We ran r2SCAN with HSE06 band edges on interstitial O (O_{i}) in PbUO2(SeO3)2 (#26) (in the growth that favours it most) (remark: further charges may be stable) and found that its formation energy in the 0 charge state with the Fermi level at the valence band maximum is 1.27 eV. We ran r2SCAN with HSE06 band edges on Ce-site Y (Y_{Ce}) in ceria (CeO2) (in the growth that favours it most) (remark: further charges may be stable) and found that its formation energy in the +2 charge state with the Fermi level at the valence band maximum is -0.47 eV, its formation energy in the +1 charge state with the Fermi level at the valence band maximum is 0.37 eV and its formation energy in the -1 charge state with the Fermi level at the valence band maximum is 2.16 eV. When As vacancy in Rb2AgAs3Se6 (P21/c) (site 4e at 0.39 0.16 0.51, in the growth that favours it most) is calculated with r2SCAN+rVV10 with HSE06 band edges (remark: further charges may be stable), the formation energy in the +1 charge state with the Fermi level at the valence band maximum is 0.19 eV, the formation energy in the 0 charge state with the Fermi level at the valence band maximum is 1.15 eV, the formation energy in the -1 charge state with the Fermi level at the valence band maximum is 1.90 eV and the formation energy in the -3 charge state with the Fermi level at the valence band maximum is 4.71 eV. We ran r2SCAN with HSE06 band edges on Zn-site Li (Li_{Zn}) in SrZn2As2 (#164) (in the growth that favours it most) and found that its formation energy in the 0 charge state with the Fermi level at the valence band maximum is 0.09 eV and its formation energy in the -1 charge state with the Fermi level at the valence band maximum is 0.11 eV. When S-site As (As_{S}) in InS (#58) (in the growth that favours it most) is calculated with r2SCAN with HSE06 band edges, the formation energy in the -1 charge state with the Fermi level at the valence band maximum is 2.25 eV. When interstitial H (H_{i}) in ZnMo2O7 (#4) (in the growth that favours it most) is calculated with r2SCAN with HSE06 band edges, the formation energy in the +1 charge state with the Fermi level at the valence band maximum is -2.20 eV, the formation energy in the 0 charge state with the Fermi level at the valence band maximum is 1.29 eV and the formation energy in the -1 charge state with the Fermi level at the valence band maximum is 5.86 eV. We ran r2SCAN+rVV10 with HSE06 band edges on O-site Cl (Cl_{O}) in AuSeO3 (#2) (site 2i at 0.39 0.06 0.82, in equilibrium with the phases into which the crystal would decompose) (remark: further charges may be stable) and found that its formation energy in the +1 charge state with the Fermi level at the valence band maximum is 0.97 eV and its formation energy in the -1 charge state with the Fermi level at the valence band maximum is 4.40 eV. When interstitial Dy (Dy_{i}) in rhombohedral DyOF (in the growth that favours it most) is calculated with r2SCAN with HSE06 band edges, the formation energy in the +3 charge state with the Fermi level at the valence band maximum is -8.57 eV, the formation energy in the +2 charge state with the Fermi level at the valence band maximum is -4.39 eV, the formation energy in the +1 charge state with the Fermi level at the valence band maximum is 0.16 eV, the formation energy in the 0 charge state with the Fermi level at the valence band maximum is 5.63 eV and the formation energy in the -1 charge state with the Fermi level at the valence band maximum is 11.46 eV.